{"compound": "CH3CH(CH3)OH* → CH3CH(CH2)OH* + H* on Mo(110) precovered with 5.3 Br/nm²", "system": "surface cell area 1.12 nm²", "method": "harmonic transition-state theory on r2SCAN+rVV10//rev-vdW-DF2", "remark": "the same calculation in rev-vdW-DF2 missed its lab check on clean surfaces' barriers; the layer rearranges into a higher form than its reference, and a lower one may exist; may be too fast, as any rise to the separated fragments isn't counted", "log10 of the forward rate constant in s⁻¹ (200 °C)": 4.3, "log10 of the forward rate constant in s⁻¹ (300 °C)": 5.8, "log10 of the forward rate constant in s⁻¹ (400 °C)": 6.8}
{"compound": "amorphous indium gallium oxide with an atomic In:Ga ratio of 2:1", "system": "O atom (bonded to 3 In; 3.07 Å from the defect) at an O vacancy holding one H (charge -1; as H on metal; the missing O was bonded to 2 In and 1 Ga; nearest metals In at 1.6 Å, Ga at 1.8 Å, In at 2.2 Å, In at 3.5 Å and In at 3.5 Å)", "method": "HSE06 on r2SCAN geometries", "remark": "such values missed their lab check; a learned potential made the glass; it may ionize in a larger cell; metals trap two of the electrons, and in HSE06 such forms are almost never as stable as charge +1", "quadrupole coupling C_Q of ¹⁷O [MHz]": 2.90}